CoFCl [P21/m]
functional: sX-LDA
calculated E_gap: 5.64 eV